Computed values

With LC-ωPBE-D3(BJ)/SMD//B3LYP-D4 with no outer waters and a literature proton hydration energy, we obtain for the aqueous deprotonation step [TaOF3(OH)(H2O)]⁻ → [TaOF3(OH)2]²⁻ + H⁺ (remark: the same calculation in ωB97M-V/SMD missed its lab check; the method's mean absolute error on like measurements is 4.1 log units) a −log K_a at 25 °C of 11.2.

With LC-ωPBE-D3(BJ)/SMD//B3LYP-D4 with no outer waters and a literature proton hydration energy, we obtain for the aqueous-phase conversion of [Si(C2H4NO2)(OH)4]⁻ to [Si(C2H4NO2)(OH)5]²⁻ that consumes H2O and liberates H⁺ (ligand, in any protonation state: glycinate) (remark: the same calculation in ωB97M-V/SMD missed its lab check; the method's mean absolute error on like measurements is 4.1 log units) a −log K_a at 25 °C of 25.5.

With PBE0-D3(BJ)/SMD//B3LYP-D4 with 12 explicit outer waters, we obtain for the solution-phase equilibrium [Pt(OH)3(H2O)3]⁺ ⇄ [Pt(OH)4(H2O)2] + H⁺ (solvent: water) (remark: the same calculation in ωB97M-V/SMD missed its lab check; the method's mean absolute error on like measurements is 2.2 log units) a −log K_a at 25 °C of 3.7.

With PBE0-D3(BJ)/SMD//B3LYP-D4 with no outer waters and a literature proton hydration energy, we obtain for the aqueous equilibrium C5H9NO4 ⇌ C5H8NO4⁻ + H⁺ (ligand, in any protonation state: L-glutamate) (remark: the same calculation in ωB97M-V/SMD missed its lab check; the method's mean absolute error on like measurements is 3.8 log units) a −log K_a at 25 °C of 5.9.

With PBE0-D3(BJ)/SMD//B3LYP-D4 with no outer waters and a literature proton hydration energy, we obtain for H⁺ release from C7H6O3 forming C7H5O3⁻ in aqueous medium (ligand, in any protonation state: salicylate) (remark: the same calculation in ωB97M-V/SMD missed its lab check; the method's mean absolute error on like measurements is 3.8 log units) a −log K_a at 25 °C of 5.2.

With ωB97M-V/SMD//B3LYP-D4 with no outer waters and a literature proton hydration energy, we obtain for [Fe(C2H3O2)(H2O)5]2+ = [Fe(C2H3O2)(OH)(H2O)4]+ + H+ (aqueous) (ligand, in any protonation state: acetate) (remark: this method missed its lab check; the method's mean absolute error on like measurements is 4.1 log units) a −log K_a at 25 °C of -3.1 and a standard Gibbs free energy of reaction at 25 °C of -17.6 kJ mol⁻¹.

With r2SCAN-D4/SMD//B3LYP-D4 with 12 explicit outer waters, we obtain for the aqueous equilibrium [TiCl3(OH)(H2O)2] ⇌ [TiOCl3(H2O)2]⁻ + H⁺ (remark: the same calculation in ωB97M-V/SMD missed its lab check; the method's mean absolute error on like measurements is 2.6 log units) a −log K_a at 25 °C of 1.4.

Calculations on the solution-phase equilibrium [CoCl(H2O)5]⁺ ⇄ [CoCl(OH)(H2O)3] + H⁺ + H2O (solvent: water) with r2SCAN-D4/SMD//B3LYP-D4 with no outer waters and a literature proton hydration energy (remark: the same calculation in ωB97M-V/SMD missed its lab check; the method's mean absolute error on like measurements is 4.0 log units) yield a −log K_a at 25 °C of 8.8.

Calculations on the solution-phase equilibrium [Mn(OH)(H2O)5]⁺ ⇄ [Mn(OH)2(H2O)4] + H⁺ (solvent: water) with r2SCAN-D4/SMD//B3LYP-D4 with 12 explicit outer waters (remark: the same calculation in ωB97M-V/SMD missed its lab check; the method's mean absolute error on like measurements is 2.6 log units) yield a −log K_a at 25 °C of 8.6.

With ωB97M-V/SMD//B3LYP-D4 with 12 explicit outer waters plus a DLPNO-CCSD(T) correction found without them, we obtain for the dissociation of aqueous [Sc(OH)3(H2O)3] into H⁺ and [Sc(OH)4(H2O)2]⁻ (remark: the same calculation in ωB97M-V/SMD missed its lab check; the method's mean absolute error on like measurements is 1.9 log units) a −log K_a at 25 °C of 10.9.

With DLPNO-CCSD(T)/CBS//B3LYP-D4 plus ωB97M-V/SMD solvation with no outer waters and a literature proton hydration energy, we obtain for the aqueous equilibrium [SiF2(OH)3]⁻ ⇌ [SiO2F2]²⁻ + H2O + H⁺ (remark: the same calculation in ωB97M-V/SMD missed its lab check; the method's mean absolute error on like measurements is 4.4 log units) a −log K_a at 25 °C of 25.5.

Calculations on the solution-phase equilibrium [AlCl2(H2O)4]⁺ ⇄ [AlCl2(OH)(H2O)3] + H⁺ (solvent: water) with LC-ωPBE-D3(BJ)/SMD//B3LYP-D4 with no outer waters and a literature proton hydration energy (remark: the same calculation in ωB97M-V/SMD missed its lab check; the method's mean absolute error on like measurements is 4.1 log units; a structure keeps a stray imaginary mode) yield a −log K_a at 25 °C of 4.1.

With ωB97M-V/SMD//B3LYP-D4 with 12 explicit outer waters plus a DLPNO-CCSD(T) correction found without them, we obtain for H⁺ release from C6H8O7 forming C6H7O7⁻ in aqueous medium (ligand, in any protonation state: citrate) (remark: the method's mean absolute error on like measurements is 1.0 log units) a −log K_a at 25 °C of 3.4.

With PBE0-D3(BJ)/SMD//B3LYP-D4 with 12 explicit outer waters, we obtain for the aqueous equilibrium [Ti(C6H5O7)(OH)(H2O)2] ⇌ [Ti(C6H5O7)(OH)2(H2O)]⁻ + H⁺ (ligand, in any protonation state: citrate) (remark: the same calculation in ωB97M-V/SMD missed its lab check; the method's mean absolute error on like measurements is 2.2 log units) a −log K_a at 25 °C of 3.2.

With ωB97M-V/SMD//B3LYP-D4 with 12 explicit outer waters plus a DLPNO-CCSD(T) correction found without them, we obtain for the aqueous equilibrium [VOF3(OH)(H2O)]⁻ ⇌ [VO2F3]²⁻ + H2O + H⁺ (remark: the same calculation in ωB97M-V/SMD missed its lab check; the method's mean absolute error on like measurements is 1.9 log units; a large T1 diagnostic) a −log K_a at 25 °C of 0.0.

With r2SCAN-D4/SMD//B3LYP-D4 with 12 explicit outer waters, we obtain for the aqueous equilibrium [Ta(O2)(OH)3(H2O)2] ⇌ [Ta(O2)(OH)4(H2O)]⁻ + H⁺ (ligand, in any protonation state: peroxide) (remark: the same calculation in ωB97M-V/SMD missed its lab check; the method's mean absolute error on like measurements is 2.6 log units) a −log K_a at 25 °C of 3.6.